chalcopyrite silver aluminum telluride, As-on-Ag substitution (AsAg), 1 in 8 by r²SCAN -> substitution energy E_sub 2.1 eV
MoWSSe3 in Pmm2, No. 25, P-on-S substitution (PS), 1 in 8 by r2SCAN+D3(BJ) -> substitution energy E_sub 1.8 eV
Mo5Nb4 in I4/mmm, No. 139, Hf-on-Nb substitution (HfNb), 1 in 12 by PBEsol -> substitution energy E_sub 0.2 eV
ZnAu2Sc2Mg3 in P-4m2, No. 115, Ga-on-Zn substitution (GaZn), 1 in 4 by r2SCAN+rVV10 -> substitution energy E_sub -0.4 eV